Computed values

[N12] TiFeTe (F-43m): cell volume per atom = 16 A^3/atom